Calculated properties

- monoclinic hafnium(IV) oxide [P21/c, no. 14], pair made of a Ba dopant on a Hf site and a F dopant on an O site (Ba_{Hf}–F_{O}), charge 0, spin 1/2, on the O site with 3 Hf at a mean 2.08 Å, about C1 symmetry, nucleus: Hf with 8 O at 2.04 to 2.88 Å, 2.16 Å from the atom with the most spin: DD-PBE0 on HSE06 geometries (remark: this charge is never the stable one) Voronoi atomic spin population ρ -0.007 electrons
- 3C-SiC [F-43m], Be on Si's site, 3C polytype, charge 0, spin 1, about C2v symmetry, nucleus: C with 4 Si at 1.89 to 1.90 Å, 3.0 Å from the atom with the most spin, mean of 4 alike: r2SCAN on HSE06 geometries Voronoi atomic spin population ρ 0.048 electrons
- α-quartz SiO2 [P3221], Mg on Si's site next to Sn on Si's site, charge -1, spin 1/2, about C1 symmetry, nucleus: Si with 4 O at 1.61 to 1.62 Å, 5.42 Å from the atom with the most spin: r2SCAN on HSE06 geometries (remark: HSE06, which gave the structure, may spread the hole too far) Voronoi atomic spin population ρ 0.000 electrons
- rutile titanium(IV) oxide [P42/mnm, no. 136], Ta dopant on a Ti site (Ta_{Ti}), charge 0, spin 1/2, about C2v symmetry, nucleus: Ti with 6 O at 1.86 to 2.03 Å, 2.86 Å from the atom with the most spin, the lower in isotropic coupling's size of 2 such: PBEsol on HSE06 geometries (remark: the defect's images may have set the spin's place) Voronoi atomic spin population ρ 0.105 electrons
- α-gallium mononitride, Au interstitial (Au_{i}), charge 0, spin 1/2, about C1 symmetry, nucleus: Au with 2 N at 1.99 to 2.04 Å and 5 Ga at 2.29 to 2.69 Å, part of the defect, 2.29 Å from the atom with the most spin: DD-PBE0 on HSE06 geometries Voronoi atomic spin population ρ 0.013 electrons
- cubic diamond (carbon), substitutional Pd dopant (Pd_{C}), charge -1, spin 3/2, about Td symmetry, nucleus: C with 4 C at 1.54 Å, 4.62 Å from the atom with the most spin, mean of 4 alike: r2SCAN on HSE06 geometries Voronoi atomic spin population ρ 0.002 electrons
- zinc blende indium monophosphide [F-43m, no. 216], pair made of an O dopant on a P site and a S dopant on a P site (O_{P}–S_{P}), charge +1, spin 1/2, about Cs symmetry, nucleus: P with 4 In at 2.55 to 2.58 Å, 2.58 Å from the atom with the most spin, mean of 2 alike: PBEsol on HSE06 geometries (remark: this charge is never the stable one) Voronoi atomic spin population ρ 0.044 electrons
- tetragonal strontium titanium trioxide, Rh dopant on a Ti site (Rh_{Ti}), charge 0, spin 1/2, about C1 symmetry, nucleus: Ti with 6 O at 1.87 to 2.04 Å, 3.95 Å from the atom with the most spin: PBEsol on HSE06 geometries (remark: some of the distortion may be the host's own) Voronoi atomic spin population ρ -0.002 electrons
- diamond-cubic germanium [Fd-3m, no. 227], substitutional Mo dopant (Mo_{Ge}), at the measured lattice, charge 0, spin 1, about Td symmetry, nucleus: Mo with 4 Ge at 2.48 to 2.49 Å, part of the defect and with the most spin: PBEsol on HSE06 geometries Voronoi atomic spin population ρ 1.681 electrons
- zinc-blende GaP [F-43m], O on P's site next to S on P's site, charge +1, spin 1/2, about Cs symmetry, nucleus: P with 4 Ga at 2.35 to 2.37 Å, 2.37 Å from the atom with the most spin, mean of 2 alike: r2SCAN on HSE06 geometries (remark: this charge is never the stable one) Voronoi atomic spin population ρ 0.082 electrons
- α-aluminum(III) oxide [R-3c, no. 167], Mn dopant on an Al site (Mn_{Al}), charge 0, spin 2, about C1 symmetry, nucleus: Mn with 6 O at 1.88 to 2.08 Å, part of the defect and with the most spin: DD-PBE0 on HSE06 geometries Voronoi atomic spin population ρ 3.750 electrons
- c-diindium trioxide, Tc dopant on an In site (Tc_{In}), charge +2, spin 1, on the In site with 6 O at a mean 2.19 Å, about C2 symmetry, nucleus: Tc with 6 O at 1.90 to 2.13 Å, part of the defect and with the most spin: HSE06 hybrid DFT Voronoi atomic spin population ρ 1.569 electrons, PAW-sphere s spin population of the atom 0.007 electrons, net p-electron spin within the atom's projector augmented-wave sphere 0.005 electrons, d-orbital spin population in the atom's PAW sphere 1.508 electrons, f component of the site's PAW-sphere spin magnetisation 0.001 electrons
- diamond cubic elemental silicon [Fd-3m, no. 227], pair made of a substitutional Se dopant and a substitutional Se dopant (Se_{Si}–Se_{Si}), charge +1, spin 1/2, about D3d symmetry, nucleus: Si with 4 Si at 2.35 to 2.36 Å, 3.86 Å from the atom with the most spin, mean of 6 alike: r2SCAN on HSE06 geometries (remark: probably depends on the cell's size; sensitive to the k-mesh) Voronoi atomic spin population ρ 0.006 electrons
- ordered Hf0.5Zr0.5O2 [Pc, no. 7], pair made of a Ga dopant on a Hf site and an O monovacancy (Ga_{Hf}–V_{O}), polar orthorhombic phase, Hf and Zr in alternate (001) planes, charge -2, spin 1/2, on the O site with 2 Hf and 1 Zr at a mean 2.11 Å, about C1 symmetry, nucleus: Zr with 7 O at 2.04 to 2.25 Å, 3.52 Å from the atom with the most spin: HSE06 hybrid DFT Voronoi atomic spin population ρ 0.011 electrons, PAW-sphere s spin population of the atom 0.002 electrons, d-orbital spin population in the atom's PAW sphere 0.009 electrons
- zinc blende gallium monoarsenide [F-43m, no. 216], Ir dopant on a Ga site (Ir_{Ga}), charge +1, spin 1/2, about C3v symmetry, nucleus: Ga with 4 As at 2.44 to 2.48 Å, 4.08 Å from the atom with the most spin, mean of 3 alike: r2SCAN on HSE06 geometries (remark: sensitive to the k-mesh) Voronoi atomic spin population ρ 0.034 electrons
- m-zirconium(IV) oxide, pair made of a Cl dopant on an O site and a Mg dopant on a Zr site (Cl_{O}–Mg_{Zr}), charge -2, spin 1/2, on the O site with 3 Zr at a mean 2.09 Å, about C1 symmetry, nucleus: Zr with 7 O at 2.03 to 2.28 Å, 3.98 Å from the atom with the most spin: DD-PBE0 on HSE06 geometries Voronoi atomic spin population ρ 0.024 electrons